{"compound": "4H-SiC", "space_group": "No. 186", "system": "N interstitial (N_i), 4H host, 1×10²⁰ defects per cm³ in charge state -1, scattering by free electrons and holes omitted", "method": "r2SCAN + T-matrix and Boltzmann transport", "remark": "this method missed its lab check on dopants that give free carriers; the defect's scattering is probably a little low", "in-plane (⊥ c) lattice thermal conductivity at room temperature [W/(m K)]": 195, "lattice thermal conductivity along the c axis at room temperature [W/(m K)]": 177}
{"compound": "ZnInGaO4", "space_group": "No. 160", "system": "Ag at the Ga position (Ag_Ga), ordered structural model, uncharged defects at 1 × 10²⁶ m⁻³, orientation-averaged", "method": "PBEsol (partly with r2SCAN force constants) + T-matrix and Boltzmann transport", "remark": "the same calculation in r2SCAN missed its lab check; the real, disordered material conducts heat much less well", "lattice thermal conductivity κ_L at room temperature for a boundary mean free path of 20 nm [W/(m K)]": 4.63, "lattice thermal conductivity κ_L at room temperature for a boundary mean free path of 100 nm [W/(m K)]": 7.65, "lattice thermal conductivity κ_L at room temperature for a boundary mean free path of 1000 nm [W/(m K)]": 12.7}
{"compound": "wurtzite AlN", "system": "Au interstitial (Au_i), defect charge +1, concentration 1e20 cm⁻³, carrier-phonon scattering not included", "method": "PBEsol (partly with r2SCAN force constants) + T-matrix and Boltzmann transport", "remark": "the same calculation in r2SCAN missed its lab check on dopants that give free carriers; the defect's scattering is probably a little low; rough, as an atom is too loosely held to be harmonic", "in-plane (⊥ c) lattice thermal conductivity at room temperature [W/(m K)]": 71.6, "lattice thermal conductivity along the c axis at room temperature [W/(m K)]": 82.1}
{"compound": "zincblende InAs", "space_group": "No. 216", "system": "Cd at the In position (Cd_In), defect charge -1, concentration 1e20 cm⁻³, carrier-phonon scattering not included", "method": "HSE06 (partly with r2SCAN force constants) + T-matrix and Boltzmann transport", "remark": "the same calculation in r2SCAN missed its lab check on dopants that give free carriers", "lattice thermal conductivity at room temperature with defect scattering from the mass difference only [W/(m K)]": 27.2}